First-principles data

With r2SCAN + T-matrix, we obtain for Fe on C's site in 4H-SiC in P63mc (4H polytype, quasi-cubic (k) C site, neutral, Fe relaxed off the site, like an interstitial beside a vacancy) (remark: not checked against measurements) a phonon-scattering resonance frequency f_res of 4.2 THz.